Simulation summary

compound & symmetry & case & method & theoretical E_gap [eV] \\
\hline
trigonal LiInAu2B4C4 & P-3m1 & superlattice with 1/1 periodicity & r2SCAN+rVV10 & 0.00 \\
rhombohedral SnPb3Te4 & R3m & - & HSE & 0.41 \\